Simulation summary

[DFT-PBEsol] ordered ZnSnS1.5Se0.5 (Cm) (remark: without LO-TO splitting): highest Γ-point phonon frequency = 355 cm⁻¹